DFT results

r2SCAN+rVV10 gives ThOs2Ge2(103) surface (I4/mmm) an E_vac − EF of 4.49 eV.

r2SCAN gives Tc4Al3(001) surface (I4/mmm) an E_vac − EF of 2.78 eV.

r2SCAN predicts that the (021) surface of ScO (scandium monoxide) (Pmmn) has an E_vac − EF of 3.84 eV.

r2SCAN gives V5Ge3C(11-20) surface (P6_3/mcm) an E_vac − EF of 4.67 eV.

r2SCAN gives Hf6CN2(10-12) surface (P-31m) an E_vac − EF of 3.34 eV.

r2SCAN gives Fe3Co4Si(11-20) surface (R-3m) an E_vac − EF of 4.87 eV.

r2SCAN predicts that SrLa5In6(100) surface (Immm) has an E_vac − EF of 3.37 eV.

r2SCAN predicts that the (010) surface of Nb5GaC2 (Immm) has an E_vac − EF of 3.50 eV.

r2SCAN gives NaLi2Pb3(20-21) surface (P6/mmm) an E_vac − EF of 3.42 eV.

Experiment gives Gd (P63/mmc) a work function of 3.07 eV (thermionic). r2SCAN predicts that hcp gadolinium(10-12) surface has an E_vac − EF of 3.07 eV.

r2SCAN+D4 gives the (0001) surface of Ge2Te3 (P-31m) an E_vac − EF of 5.04 eV.

r2SCAN gives the (311) surface of Co2RuAl (Fm-3m) an E_vac − EF of 4.31 eV.

r2SCAN gives ScZrOs2(331) surface (Fm-3m) an E_vac − EF of 3.96 eV.

r2SCAN predicts that Y2GeAs(111) surface (Cmcm) has an E_vac − EF of 3.59 eV.

r2SCAN+rVV10 predicts that Ta2Be3Zn(11-20) surface (R-3m) has an E_vac − EF of 4.79 eV.

r2SCAN predicts that Ca2LaGeN(100) surface (P4/mmm) has an E_vac − EF of 1.78 eV.

r2SCAN predicts that the (111) surface of Li3Pb (Fm-3m) has an E_vac − EF of 3.09 eV.

r2SCAN gives Hf4AlP(112) surface (P4/mcc) an E_vac − EF of 3.69 eV.

r2SCAN+rVV10 gives the (101) surface of Sr2Sb (I4/mmm) an E_vac − EF of 2.41 eV.

r2SCAN+rVV10 gives In3Se(10-11) surface (R-3m) an E_vac − EF of 3.98 eV.

r2SCAN+rVV10 gives NaCd3(001) surface (Fm-3m) an E_vac − EF of 3.07 eV.

r2SCAN predicts that Sr2Al2Si3(100) surface (C2/m) has an E_vac − EF of 2.24 eV.

r2SCAN predicts that Zr3ON(10-1) surface (C2/m) has an E_vac − EF of 2.98 eV.

r2SCAN predicts that Y3Pd2Zn9(031) surface (Immm) has an E_vac − EF of 3.53 eV.

r2SCAN+rVV10 predicts that Sc3Pd4Ge4(114) surface (Immm) has an E_vac − EF of 4.26 eV.

r2SCAN+rVV10 gives Co3PtTe8(20-1) surface (C2/m) (NM calculation) an E_vac − EF of 5.06 eV.

r2SCAN predicts that CoNiSi4(101) surface (P4/mmm) (NM calculation) has an E_vac − EF of 5.00 eV.

r2SCAN gives Y10Sn3Sb3(10-12) surface (P-62m) an E_vac − EF of 3.41 eV.

r2SCAN gives the (100) surface of Mn6FeRh (P4/mmm) an E_vac − EF of 4.07 eV.

r2SCAN gives the (112) surface of Fe2Pt (I41/amd) an E_vac − EF of 4.37 eV.

r2SCAN gives ScTiN2(31-1) surface (C2/m) an E_vac − EF of 2.39 eV.

PBEsol predicts that the (100) surface of PaC (Fm-3m) has an E_vac − EF of 2.25 eV.